Simulation summary

amorphous In-Ga-Zn-O (In:Ga:Zn = 3:2:1), O atom (bonded to 1 In and 2 Ga; to 1 In, 2 Ga and 1 Zn without the defect; 3.58 Å from the defect) at an O vacancy (charge +2; the missing O was bonded to 1 In and 2 Ga; nearest metals In at 2.2 Å, Ga at 2.4 Å, Ga at 3.2 Å, In at 3.7 Å and Ga at 3.8 Å) by LAK on r2SCAN geometries (remark: such values missed their lab check; a learned potential made the glass) -> quadrupole coupling C_Q of ¹⁷O 4.88 MHz